We ran harmonic transition-state theory on optB88-vdW//rev-vdW-DF2 on the reaction Rh(EtCp)(cod)* → Rh(cyclo[C(CHCH3)CHCHCHCH])(cod)* + H* on Rh(211) precovered with 11.2 H per nm² (1.78 nm² cell, cod: 1,5-cyclooctadiene) (remark: the same calculation in rev-vdW-DF2 missed its lab check on clean surfaces' barriers; may be too fast, as any rise to the separated fragments isn't counted) and found that its log10 of the reaction probability per collision from the gas (300 °C, if the layer doesn't block it) is 0.0.
When the oxygen recoil atom in Si2N2O (disilicon dinitride oxide) (sinoite structure with c < b < a, coordination 2 Si, 200-atom supercell at 0 K, recoil ≈3° away from [001], 79° from the nearest bond vector, path missing the O atom 4.8 Å ahead by 0.2 Å, one trajectory with a 17.2 eV recoil) is calculated with PBEsol on r²SCAN geometries (remark: not checked against measurements; may be off, as a trajectory didn't conserve energy well), the potential energy over the perfect crystal's (at the trajectory's highest frame) is 12.83 eV.
We ran transition-state theory on HSE06-D3(BJ)//r²SCAN+rVV10 on the reaction O-Ta(NtBu)(NEt2)2* + H2O → O-Ta(NtBu)(NEt2)(OH)* + HNEt2 (co-reactant's ligand exchange; following O-H* + Ta(NtBu)(NEt2)3 → O-Ta(NtBu)(NEt2)2* + HNEt2; the grafted Ta is bonded to one O of the surface) on amorphous Ta2O5 with an areal OH density of 4.7 groups/nm² (periodic surface cell, 1.27 nm²) (remark: r2SCAN+rVV10 missed its lab check on barriers; one patch of a glass that a learned potential made; the starting surface has a lower form) and found that its log10 of the rate of crossing the barrier in s⁻¹ (from the gas at 1 Torr, per free site, 300 °C) is 4.8, its log10 of the rate of crossing the barrier in s⁻¹ (from the gas at 1 Torr, per free site, 400 °C) is 4.4, its log10 of the rate constant of crossing the barrier in s⁻¹ (from the adsorbed state, 100 °C) is 9.2, its log10 of the rate constant of crossing the barrier in s⁻¹ (from the adsorbed state, 200 °C) is 10.0, its log10 of the rate constant of crossing the barrier in s⁻¹ (from the adsorbed state, 300 °C) is 10.5 and its log10 of the rate constant of crossing the barrier in s⁻¹ (from the adsorbed state, 400 °C) is 10.9.
We ran r²SCAN on r²SCAN+rVV10 geometries on an F atom (in CF2; bonded to C; one of 2 alike) of reacted CF2 (inserted into a surface Si-Si bond) on 2×1-reconstructed Si(100) slab with both atoms of every dimer singly F-terminated (surface concentration Γ = 0.85 nm⁻²) (remark: other products may be lower) and found that its Bader charge of F (ground state) is -0.65 e, its Bader charge of F (with the core hole, counting its charge) is 0.05 e and its adsorbate's gain of Bader electrons with the core hole (which overstates the charge transfer) is 0.35.